crystal, space group, method, result
orthorhombic Zr3FeZn, Fmmm, r2SCAN, states at the Fermi level per eV per atom of its element (Zr 4d) 0.90; states at the Fermi level per eV per atom of its element (Fe 3d) 0.72; states at the Fermi level per eV per atom of its element (Zn 3d) 0.015
CaScBi, P4/nmm, r2SCAN+rVV10, states at the Fermi level per eV per atom of its element (Ca 3d) 0.40; states at the Fermi level per eV per atom of its element (Sc 3d) 1.23; states at the Fermi level per eV per atom of its element (Bi 6s) 0.007; states at the Fermi level per eV per atom of its element (Bi 6p) 0.089
Cu2NiSnSe4, C2, r2SCAN, states at the Fermi level per eV per atom of its element (Cu 3d) 0.052; states at the Fermi level per eV per atom of its element (Ni 3d) 0.39; states at the Fermi level per eV per atom of its element (Sn 5s) 0.014; states at the Fermi level per eV per atom of its element (Sn 5p) 0.032; states at the Fermi level per eV per atom of its element (Se 4p) 0.067
Mg3Pd2Zn, P4/mmm, r2SCAN, states at the Fermi level per eV per atom of its element (Pd 4d) 0.18; states at the Fermi level per eV per atom of its element (Zn 3d) 0.004
Sr2MgIr2Ga, Ibam, r2SCAN, states at the Fermi level per eV per atom of its element (Sr 4d) 0.23; states at the Fermi level per eV per atom of its element (Ir 5d) 0.20; states at the Fermi level per eV per atom of its element (Ga 4s) 0.064; states at the Fermi level per eV per atom of its element (Ga 4p) 0.12
tetragonal CaNi2P2, I4/mmm, r2SCAN, states at the Fermi level per eV per atom of its element (Ca 3d) 0.23; states at the Fermi level per eV per atom of its element (Ni 3d) 0.55; states at the Fermi level per eV per atom of its element (P 3p) 0.26
Cu3MgCo4O12, Im-3, r2SCAN+U, states at the Fermi level per eV per atom of its element (Cu 3d) 0.019; states at the Fermi level per eV per atom of its element (Co 3d) 0.53; states at the Fermi level per eV per atom of its element (O 2p) 0.39
monoclinic Cu2HgSnTeS3, Cm, r2SCAN, states at the Fermi level per eV per atom of its element (S 3p) 0.004
orthorhombic Ca3Pt2Zn3, Pnma, r2SCAN, states at the Fermi level per eV per atom of its element (Ca 3d) 0.35; states at the Fermi level per eV per atom of its element (Pt 5d) 0.13; states at the Fermi level per eV per atom of its element (Zn 3d) 0.005
cubic Ti4Rh2N, Fd-3m, r2SCAN, states at the Fermi level per eV per atom of its element (Ti 3d) 1.28; states at the Fermi level per eV per atom of its element (Rh 4d) 0.60; states at the Fermi level per eV per atom of its element (N 2p) 0.053
rhombohedral CsGa7, R-3m, r2SCAN, states at the Fermi level per eV per atom of its element (Ga 4s) 0.092; states at the Fermi level per eV per atom of its element (Ga 4p) 0.13
triclinic Mg4Ag2Zn2Ga, P-1, r2SCAN, states at the Fermi level per eV per atom of its element (Ag 4d) 0.028; states at the Fermi level per eV per atom of its element (Zn 3d) 0.005; states at the Fermi level per eV per atom of its element (Ga 4s) 0.066; states at the Fermi level per eV per atom of its element (Ga 4p) 0.36